HSE06 gives the (110) surface of TiNbMoAl (P4mm) (4.6 Å film) a work function of 4.85 eV.
mBEEF predicts that a slab model of the (110) surface of ScY2Mg (about 7 Å thick, with Ag for the outermost Mg) has a work function of 2.90 eV.
PBEsol predicts that Al substituting for Ga (Al_{Ga}) in tetragonal GaPt6Cr (P4/mmm, No. 123) (1 in 4) has a substitution energy of -1.00 eV.
HSE06 predicts that tetragonal Cd3Mg2S5 (100) (I-4m2, No. 119) (6.1 Å film) has a surface energy of 0.51 J/m².
PBEsol gives orthorhombic Pd4Co2Fe2AsP3 (Fmm2, No. 42) a density of states within about 0.4 eV of the Fermi level of 0.682 states/eV per atom, a shear modulus (Hill average) of 62.12 GPa, a Young's modulus (Hill average) of 169.1 GPa, a highest zone-centre vibration of the computed cell of 446.4 cm⁻¹, an energy of mixing from FeCoPd2P2 and FeCoPd2As2 in the P-4m2 structure of 6.060 meV/atom and a Poisson's ratio (Hill average) of 0.361.
PBEsol gives tetragonal Mn4HfAs2 (100) (P42/mnm, No. 136) (3.5 Å film) (remark: doubtful) a work function of 4.53 eV.
HSE06 gives monoclinic Fe2TiO5 (ferric titanate) (C2/c, No. 15) a lattice constant a of 10.14 Å, a lattice constant b of 5.001 Å and a lattice constant c of 7.026 Å.
HSE06 gives orthorhombic Pd2Ta (010) (Immm, No. 71) (5.8 Å film) a density of states within about 0.2 eV of the Fermi level of 0.642 states/eV per atom.